Simulation summary

- hexagonal Sb3O3(BO3) in P63/m: HSE electronic permittivity 2.92, lowest optical vibration at Γ 9 cm⁻¹, highest vibration at Γ, with the longitudinal shift 1364 cm⁻¹
- Ba2MgMoO6 in Fm-3m: r2SCAN+U electronic permittivity 4.49, lowest optical vibration at Γ 122 cm⁻¹, highest vibration at Γ, with the longitudinal shift 781 cm⁻¹
- MgAl2TiN4 in Pmn21: r²SCAN electronic permittivity 5.11, lowest optical vibration at Γ 191 cm⁻¹, highest vibration at Γ, with the longitudinal shift 888 cm⁻¹, mean frequency of the polar vibrations 554 cm⁻¹
- Ti3SnO8 in Pm: B3LYP electronic permittivity 4.73, lowest optical vibration at Γ -31 cm⁻¹, highest vibration at Γ, with the longitudinal shift 848 cm⁻¹
- tetragonal NbWO5 in P4/n: HSE06, on the structure from r2SCAN+U electronic permittivity 5.47
- CoNb2O6 in P42/mnm: HSE06, on the structure from r2SCAN+U electronic permittivity 5.50
- monoclinic MgGaTiN3 in Cc: r²SCAN electronic permittivity 5.83, lowest optical vibration at Γ 166 cm⁻¹, highest vibration at Γ, with the longitudinal shift 853 cm⁻¹, mean frequency of the polar vibrations 479 cm⁻¹
- BaYZrN3 in C2/c: HSEsol electronic permittivity 6.56, lowest optical vibration at Γ 57 cm⁻¹, highest vibration at Γ, with the longitudinal shift 781 cm⁻¹
- cubic Tb3Cu3Sb4 in I-43d: r²SCAN electronic permittivity 22.91, lowest optical vibration at Γ 65 cm⁻¹, highest vibration at Γ, with the longitudinal shift 205 cm⁻¹
- delafossite AgTaN2: HSE electronic permittivity 9.69, lowest optical vibration at Γ 49 cm⁻¹, highest vibration at Γ, with the longitudinal shift 758 cm⁻¹
- monoclinic WO3 in P21/c: r2SCAN+U electronic permittivity 5.25, lowest optical vibration 35 cm⁻¹, highest vibration at Γ, with the longitudinal shift 1075 cm⁻¹, largest principal refractive index 2.43, largest principal Born charge of W 10.13 e [experiment: electronic permittivity = 5 (300 K)]
- double perovskite Ca3WO6: r2SCANh electronic permittivity 3.86, lowest optical vibration at Γ 78 cm⁻¹, highest vibration at Γ, with the longitudinal shift 828 cm⁻¹
- tetragonal ZnGa2SnP4 in I-4: r2SCANh electronic permittivity 9.30, lowest optical vibration at Γ 97 cm⁻¹, highest vibration at Γ, with the longitudinal shift 394 cm⁻¹
- Sc(OCN)(OH)2 in Ima2: HSE electronic permittivity 2.42, lowest optical vibration at Γ -417 cm⁻¹, highest vibration at Γ, with the longitudinal shift 3896 cm⁻¹
- monoclinic Li5Cu3Ti4O12 in C2/m: r2SCAN+U electronic permittivity 5.25, lowest optical vibration at Γ 68 cm⁻¹, highest vibration at Γ, with the longitudinal shift 784 cm⁻¹, lowest polar vibration 74 cm⁻¹, static birefringence 2.19
- triclinic Sr2Br3F13 in P-1: PBE0 electronic permittivity 2.06, lowest optical vibration at Γ 35 cm⁻¹, highest vibration at Γ, with the longitudinal shift 596 cm⁻¹
- cubic BaAcGaTiO6 in F-43m: r2SCANh electronic permittivity 4.71, lowest optical vibration at Γ 86 cm⁻¹, highest vibration at Γ, with the longitudinal shift 767 cm⁻¹
- orthorhombic Zn2Si5O12 in P212121: r²SCAN electronic permittivity 2.47, lowest optical vibration at Γ 30 cm⁻¹, highest vibration at Γ, with the longitudinal shift 1231 cm⁻¹
- rhombohedral SrTh2B2O8 in R-3m: r²SCAN electronic permittivity 4.45
- wurtzite BAs in P63mc: HSEsol electronic permittivity 8.77, lowest optical vibration at Γ 138 cm⁻¹, highest vibration at Γ, with the longitudinal shift 733 cm⁻¹
- CsRb3Hf4Ge3O16 in P1: r2SCANh electronic permittivity 2.50, lowest optical vibration at Γ 22 cm⁻¹, highest vibration at Γ, with the longitudinal shift 862 cm⁻¹
- tetragonal TiTaVO6 in P42nm: HSE06, on the structure from r2SCAN electronic permittivity 5.45
- tetragonal Zn2GaPN4 in I-4: r2SCANh electronic permittivity 4.89, lowest optical vibration at Γ 178 cm⁻¹, highest vibration at Γ, with the longitudinal shift 991 cm⁻¹
- monoclinic ordered ScTa0.1Nb0.9O4 in P2: r²SCAN electronic permittivity 4.95, lowest optical vibration at Γ 91 cm⁻¹, highest vibration at Γ, with the longitudinal shift 849 cm⁻¹, mean frequency of the polar vibrations 258 cm⁻¹